Ba2VSeS4 (C2/m); r²SCAN+rVV10; mean atomic volume: 27 Å³ per atom
Sc3Hf3FeGa2 (P-62m); PBE; mean atomic volume: 20 Å³ per atom
BaMgS2 (I-42d, No. 122); HSEsol; mean atomic volume: 26 Å³ per atom
CsBiO2 (C2/c, No. 15); PBE; mean atomic volume: 26 Å³ per atom